{"formula": "m-HfO2 (011) slab in vacuum (P21/c, 8 cation layers)", "case": "lattice relaxed parallel to the surface, original as-cut areas, both faces bare", "xc": "r²SCAN+rVV10", "remark": "the same calculation in HSE06 missed its lab check; the k-mesh can miss a band edge", "ionization energy (IE) from the bulk VBM to the mean vacuum level of the two faces [eV]": 6.45}
{"formula": "nonpolar o-phase (Pbcn) Hf0.5Zr0.5O2 (010) film with 8 layers of metal ions and vacuum on both sides", "case": "Miller indices referred to a 4.9 × 5.7 × 5.2 Å cell, alternating Hf and Zr planes, clean surface", "xc": "HSE06 on r²SCAN+rVV10 geometries", "remark": "this method missed its lab check; the k-mesh can miss a band edge", "bulk-based ionization potential (IP) of the surface with higher E_vac [eV]": 8.82, "IE from the bulk valence band edge (lower-E_vac face) [eV]": 8.36}
{"formula": "Pca2_1 ZrO2 (111) slab in vacuum (5 cation layers)", "case": "P ∥ c, F⁻(ads) on the P+ face and substitutional F_O on the P− face, 2 of each per 46 Å² cell", "xc": "r²SCAN+rVV10", "remark": "not checked against measurements; the k-mesh can miss a band edge", "ionization energy at the positive polar face [eV]": 6.66, "ionisation energy at the polarisation's negative face [eV]": 6.64, "E_vac − E_CBM at the positive polar face [eV]": 2.41, "EA (negative polar face) [eV]": 2.40, "computed bandgap energy (counting any surface states) [eV]": 4.25}